formula & symmetry & system & functional & remark & result \\
\hline
free-standing θ-Al$_{2}$O$_{3}$(100) slab (C2/m) with 6 cation layers & - & Miller indices referred to a 11.8 × 2.9 × 5.6 Å cell, under -2% biaxial strain, clean surfaces & r2SCAN on r2SCAN+rVV10 geometries & not checked against measurements & surface formation energy (mean of both faces, relative to the equally strained crystal) 0.7 J/m2; energy relative to the bulk α (corundum, R-3c) phase without strain 194.2 meV per cation; energy of the equally strained crystal that it was cut from relative to the bulk α (corundum, R-3c) phase without strain 78.0 meV per cation; abs. face-to-face vacuum-level offset 0.00 eV \\
Ga–O bond cleavage in Ga(OH)F(H$_{2}$O)-OGa(OH)$_{2}$(H$_{2}$O) (a cluster model of Ga$_{2}$O$_{3}$) by F⁻ in aqueous solution & - & plus 3 explicit H2O, etchant conc. 1 M, route beginning with attachment of the incoming group to the metal & ωB97M-V/SMD//B3LYP-D4 & this method missed its lab check; the metal has fewer neighbors than in many solids, so may react far more easily than its film; the metal may hold too few waters; ωB97M-V's barriers on metals are below measured ones; forms with a further bridge, which can be much lower, were left out & in vacuo electronic energy contribution to the free energy of activation at 25 °C -0.7 kJ/mol; continuum solvation contribution to the Gibbs energy of activation at 25 °C 28.2 kJ/mol; contribution of the zero-point energy change to the free energy of activation at 25 °C -2.2 kJ/mol; thermal enthalpy term ΔH‡_therm of the Gibbs energy of activation at 25 °C -3.0 kJ/mol; entropic contribution (−TΔS‡) to the Gibbs free energy of activation at 25 °C 4.9 kJ/mol \\
CO adsorbed on Rh(111) with a precoverage of 9.9 AlCl nm⁻² & - & 1.01 nm² surface supercell & rev-vdW-DF2 & the layer rearranges into a higher form than its reference, and a lower one may exist; an adsorbed state may be short-lived & net Bader charge of the adsorbate -0.49 e; adsorption-induced work function change 0.09 eV; largest harmonic frequency of the adsorbed species 1607 1/cm \\
amorphous InGaZnO4 of low density (5.53 g/cm³) & - & O atom (bonded to 2 In and 1 Zn; 3.61 Å from the defect) at an O vacancy (charge +2; the missing O was bonded to 1 In, 2 Ga and 1 Zn; nearest metals Ga at 2.1 Å, Ga at 2.2 Å, In at 2.5 Å, Zn at 2.8 Å and Ga at 3.7 Å) & r²SCAN & not checked against measurements; a learned potential made the glass; without the cell's charged background, about 0.2 eV higher per unit of positive charge; with the core hole its sign may differ & initial-state chemical shift of the O 1s binding energy from its mean in the defect-free film -0.41 eV; O 1s BE shift (initial state only, same atom, defective minus pristine) 0.09 eV \\
methylated a-SiO$_{2}$ slab modeling SiOCH, bearing 2.8 Si-CH$_{3}$ groups and 1.4 OH groups per nm² & - & reaction OH* + BuPO3H2 → O2P(OH)Bu* + H2O (BuPO3H2 = butylphosphonic acid), 10 Pa gas pressure, 1.45 nm² cell & transition-state theory on optB88-vdW//r2SCAN+rVV10 & r2SCAN+rVV10 missed its lab check on sticking probabilities; one patch of a glass that a learned potential made; the slab may have a lower form & Arrhenius activation energy E$_{a}$ with the adsorbed state as initial state, T = 250 °C 0.86 eV; log10 of the rate constant from the adsorbed state in s⁻¹ at 250 °C 3.5; log10 of the backward rate constant (s⁻¹) at 250 °C 7.4; log10 of the reaction probability per surface collision at 250 °C -3.2 \\
tetragonal (P42/nmc) HfO2 with Si on 6.25% of the cation sites & - & clamped to the polar phase's (001) plane at +2% biaxial strain, in its own lowest orientation, one quasi-random Hf30Si2O64 cell & r2SCAN+rVV10 & the tetragonal cell is distorted, and is tetragonal only on average & average Bader charge per Si atom 3.31 e; average Bader charge per Hf atom 2.73 e; average Bader charge per O atom -1.38 e \\
monoclinic (P21/c) HfO2 with Be on 6.25% of the cation sites and compensating vacancies on 3.12% of the O sites & - & stress-free, one quasi-random Hf30Be2O62 cell & r²SCAN & not checked against measurements & ΔE vs. Pca2_1 -66.7 meV per formula unit \\
the gas-phase reaction Ir(MeCp)(cod) → IrH(cod) + cyclo[C(CH2)CHCHCHCH] & - & cod: 1,5-cyclooctadiene & rev-vdW-DF2//PBE0-D3(BJ) & the same calculation in ωB97M-V missed its lab check on main-group barriers; the saddle lies below the separated products & single-step activation enthalpy at 298 K 281.9 kJ/mol \\
clean Ru(0001) & - & reaction CF3COOH → O2CCF3* + H*, 1.01 nm² surface unit cell & RPBE//r2SCAN+rVV10 & r2SCAN+rVV10 missed its lab check on barriers & activation barrier from the adsorbed state 0.03 eV; ΔE$_{TS}$ (vs. separated reactants) 0.21 eV \\
AlRu & Pm$\bar{3}$m & vacancy-mediated Ag diffusion, substitutional on the Al site, paired with V_Al & PBEsol on r2SCAN geometries & not checked against measurements; a structure wasn't relaxed in its final electronic state; a lower, disordered structure isn't counted; the vacancy wasn't relaxed in its final electronic state & E$_{b}$(solute–vacancy), with E$_{b}$ > 0 for attraction 0.46 eV \\
H at the asymmetric 31° grain boundary (-5 -3 4)/(-3 2 1) in θ-CuAl2 & - & lowest-energy configuration found, 3.63 solute atoms/nm² & r2SCAN + Landauer transport & this method missed its lab check on pure metals' clean boundaries & solute-induced increase in specific grain boundary resistance 0.184 fΩ m²; RA 1.18 fΩ m²; 1 − T̄ for electrons incident from the ($\bar{5}$ $\bar{3}$ 4) grain (T̄ = mean transmission probability) 53.6 %; 1 − T̄ for electrons incident from the ($\bar{3}$ 2 1) grain (T̄ = mean transmission probability) 52.1 %; Landauer conductance per unit cross-sectional area 0.4465 ×10¹⁵ S/m² \\
the gas-phase dissociative ionization e⁻ + SiHCl2Br → SiHClBr + Cl⁺ + 2 e⁻ & - & - & B2GP-PLYP-D3(BJ)//ωB97X-D3(BJ) & not checked against measurements & thermodynamic threshold (T = 0 K) 17.48 eV \\
amorphous HfO$_{2}$ with 6.7×10¹⁴ OH/cm² & - & (cyclopentadienyl)tris(dimethylamido)hafnium adsorbed on a full inhibitor layer of hexafluoroacetylacetone (enol) (bound by Hhfac + OH* → C5HO2F6* + H2O; 2.5 per nm²), 10 Pa gas pressure, 1.19 nm² cell & transition-state theory on r2SCAN+rVV10 & not checked against measurements; one patch of a glass that a learned potential made; with estimated vibrations & common logarithm of the fraction of sites occupied by the intact molecule at equilibrium at 250 °C, disregarding reactions -8.9 \\
gas-phase reaction AuMe(vtms) → AuMe + SiMe3(vinyl) & - & vtms: vinyltrimethylsilane & a collision-limit estimate on CCSD(T)//PBE0-D3(BJ) & not checked against measurements & upper-bound log10 k(p→∞) at 200 °C, with k in s⁻¹ 4.4; upper-bound log10 k(p→∞) at 300 °C, with k in s⁻¹ 6.8; upper-bound log10 k(p→∞) at 400 °C, with k in s⁻¹ 8.4 \\
WCl on Si-terminated tetragonal WSi$_{2}$(112) & - & - & RPBE//rev-vdW-DF2 & the same calculation in rev-vdW-DF2 missed its lab check & formation energy w.r.t. W(s) + HCl(g) + H$_{2}$(g) -0.97 eV \\
AlH(CH$_{3}$)$_{2}$Cl* + Rh(PF$_{3}$)$_{2}$* -> Al(CH$_{3}$)$_{2}$Cl* + RhH(PF$_{3}$)$_{2}$* on Al/Rh-terminated RhAl (110) & - & - & harmonic transition-state theory on RPBE//rev-vdW-DF2 & a bond is so stretched that an adsorbate may be little more than its pieces; the barrier may be far too high, as the path may not begin at the reactant's lowest pose; only an estimate, as no saddle converged & base-10 logarithm of the per-site forward rate constant in s⁻¹ at 200 °C and unit coverages -7.3; base-10 logarithm of the per-site forward rate constant in s⁻¹ at 300 °C and unit coverages -4.0; base-10 logarithm of the per-site forward rate constant in s⁻¹ at 400 °C and unit coverages -1.7 \\
4H-SiC & P6$_{3}$mc & pair made of a Ge atom occupying a Si lattice site and a C monovacancy, 4H polytype, charge +1, spin 1/2, on the hexagonal site of Si and the quasi-cubic site of C, about Cs symmetry, nucleus: Si with 4 C at 1.87 to 1.88 Å, 3.07 Å from the atom with the most spin & DD-PBE0 on HSE06 geometries & - & N↑ − N↓ in the atom's Voronoi cell 0.007 electrons \\
gas-phase abstraction Rh(C2H4)2(acac) + OH → Rh(CH3C(O)CHC(CH2)O)(C2H4)2 + H2O & - & acac: acetylacetonate & ωB97M-V//ωB97X-D3(BJ) & - & Eckart κ(T) for the highest transition state at T = 100 °C 1.5; Eckart κ(T) for the highest transition state at T = 200 °C 1.3; Eckart κ(T) for the highest transition state at T = 300 °C 1.2; Eckart κ(T) for the highest transition state at T = 400 °C 1.1 \\
diamond cubic Si & - & In–vacancy pair, Q = -1, S = 1, symmetry ≈ D3d & DD-PBE0 on HSE06 geometries & - & total spin population on the In atoms 0.00 electrons; total spin population on the Si atoms 2.00 electrons \\
third transition state in the aqueous cleavage of the Si-N bond of Si(NH2)F2-NH2 (a cluster model of silicon nitride) by water & - & 3 further explicit waters, in pure water, associative path; at this point: 2 H transfers & ωB97M-V/SMD//B3LYP-D4 & - & Wiberg index of the scissile Si–N bond to the leaving group 0.65; IAO atomic charge at the Si centre 1.88 e; partial charge on the leaving nitrogen from intrinsic atomic orbital analysis -0.97 e \\
amorphous gallium-zinc oxide (5:1 Ga:Zn) & - & Ga atom (with a share of the trapped electrons; neighbours O at 1.92, 1.97 and 1.98 Å; nearest metal Ga at 2.54 Å; 2.86 Å from the defect) at interstitial H (charge -1; as a hydroxyl; nearest metals Zn at 2.4 Å, Ga at 2.4 Å, Ga at 2.9 Å, Ga at 3.1 Å and Ga at 3.6 Å) & r²SCAN & not checked against measurements; a learned potential made the glass; metals trap two of the electrons, and in HSE06 such forms are almost never as stable as charge +1; includes a lasting rearrangement of the glass; without the cell's charged background, about 0.2 eV higher per unit of positive charge; with the core hole its sign may differ & initial-state chemical shift of the Ga 1s binding energy from its mean in the defect-free film -0.44 eV; Ga 1s BE shift (initial state only, same atom, defective minus pristine) -0.15 eV \\
β-Si3N4(0001) with 6.0 NH2 and 6.0 NH per nm² & - & gain peak (mostly the bend of CH bonded to two C and Hf) in the infrared difference spectrum (after less before, reacting groups only, field normal to the surface, 20 cm-1 line width) of the step N-H* + Hf(MeCp)2Me(OMe) → N-Hf(MeCp)2(OMe)* + CH4, 1.5 nm² cell & r2SCAN+rVV10 & not checked against measurements; the product may have lower forms & IR intensity increase ΔI per cell, as one line of the same peak height 7.8 km/mol \\
reaction Al(acac)(CH3)2* → Al(acac)(CH3)* + CH3* on Al/Co-terminated CoAl(110) & - & acac: acetylacetonate & harmonic transition-state theory on optB88-vdW//rev-vdW-DF2 & the same calculation in rev-vdW-DF2 missed its lab check on barriers; the program warned about an electronic state & 200 °C forward rate constant, log10(k/s⁻¹) 11.5; 300 °C forward rate constant, log10(k/s⁻¹) 11.8; 400 °C forward rate constant, log10(k/s⁻¹) 12.1; log10(k$_{rev}$/s⁻¹) at 300 °C, per site at unit coverages 7.2; log₁₀ of the surface reaction probability per collision from the gas phase at 300 °C 0.0 \\
a-In–Ga–Zn–O with cation ratio In:Ga:Zn = 1:3:6 & - & Zn atom (with a share of the trapped electrons; neighbours O at 1.90, 2.06 and 2.10 Å; nearest metal In at 2.58 Å; 5.87 Å from the defect) at an O vacancy holding one H (charge -1; as H on metal; the missing O was bonded to 1 In, 1 Ga and 1 Zn; nearest metals Ga at 2.1 Å, Zn at 2.3 Å, Zn at 3.1 Å, In at 3.4 Å and Zn at 3.5 Å) & HSE06 ΔSCF on r2SCAN geometries & not checked against measurements; a learned potential made the glass; it may ionize in a larger cell; metals trap two of the electrons, and in HSE06 such forms are almost never as stable as charge +1; without the cell's charged background, about 0.2 eV higher per unit of positive charge & ΔE$_{B}$(Zn 2p) with respect to the pristine-film Zn average -0.23 eV \\